First-principles data

Al(C2H5)3 adsorbed on Al/Sc-terminated Al3Sc(111) precovered with 6.9 Br per nm², 1.16 nm² cell / r2SCAN+rVV10//rev-vdW-DF2 (remark: the same calculation in rev-vdW-DF2 missed its lab check on clean surfaces) / surface binding energy of the adsorbate, Eb (negative if bound) -0.64 eV
monoclinic ZrO₂, N_O, O sublattice position coordinated by 3 Zr atoms, mean separation 2.09 Å, total spin magnetization 1 μB (charge state +2), 0 μB (charge state +1), metastable state of the +1 defect / DD-r2SCAN (remark: it has rearranged away from the named sites; one charge is never the lowest (negative U)) / ΔQ in the one-dimensional configuration coordinate diagram (+2/+1) 4.09 amu^½ Å / ΔR_max between charge states +2 and +1 0.49 Å
amorphous oxide with a metal composition of In:Ga:Zn = 1:3:6, O atom (bonded to 2 Ga and 1 Zn; 3.41 Å from the defect) at an O vacancy (charge 0; the missing O was bonded to 1 Ga and 3 Zn; nearest metals Zn at 1.4 Å, Ga at 1.6 Å, Zn at 2.4 Å, Zn at 2.6 Å and Zn at 3.3 Å) / r2SCAN (remark: not checked against measurements; a learned potential made the glass; includes a lasting rearrangement of the glass; with the core hole its sign may differ) / initial-state O 1s core-level shift (CLS) from the mean O binding energy in the defect-free film 0.18 eV / initial-state O 1s core-level shift (CLS) from the same atom's binding energy in the pristine structure -0.13 eV
W (No. 223), Pd diffusing by the vacancy mechanism, substituting for W, as a complex with a vacant W site / r2SCAN (remark: not checked against measurements) / barrier to long-range 3D migration 3.35 eV / energy of the highest solute–vacancy exchange transition state above the lowest-energy solute–vacancy pair 2.51 eV / solute–vacancy binding enthalpy at 0 K (positive when the pair is bound) 0.35 eV
α-cristobalite SiO2(101) with 4.9 single silanols per nm², band of the O-H stretch of hydrogen-bonded OH bonded to Si (one mode per cell) at the reacting site after the step O-H* + MoCl5 → O-MoCl4* + HCl, 1.6 nm² cell / PBEsol (remark: not checked against measurements; the product may have lower forms) / IIR per cell (E ⊥ surface) 77 km/mol
cubic BN, C_B-C_B, charge +1, spin 1/2, about Cs symmetry, nucleus: N with 1 C at 1.42 Å and 2 B at 1.53 Å, 2.09 Å from the atom with the most spin / r2SCAN on HSE06 geometries (remark: in a test radical the isotropic part was over 25% off the all-electron value) / isotropic ¹⁴N hfcc 70.9 MHz / nitrogen-14 anisotropic hyperfine parameter (A∥ − a)/2 8.71 MHz
MoSi₂ (No. 139), Siᵢ / RPBE + transition-state theory with r2SCAN vibrations (remark: the same calculation in r2SCAN missed its lab check on diffusion in compounds; a lower path may exist) / log10 of the defect diffusion coefficient along the c axis in cm²/s at 300 °C -21.9
hafnon (HfSiO₄), B_Si-Ti_Hf, charge 0, spin 1/2, about Cs symmetry, nucleus: O with 1 Si at 1.64 Å, 1 Ti at 2.02 Å and 1 Hf at 2.31 Å, 2.84 Å from the atom with the most spin, mean of 2 alike / HSE06 (remark: a lower, rearranged state exists) / ¹⁷O A_iso -3.81 MHz / ¹⁷O anisotropic hfi parameter (A∥ − a)/2 -3.02 MHz / eQV_zz/h at the ¹⁷O nucleus -3.44 MHz / EFG asymmetry parameter η 0.64 / ∫(ρ↑ − ρ↓) dV over the atom's Voronoi cell 0.016 electrons / s-orbital spin population in the atom's PAW sphere 0.001 electrons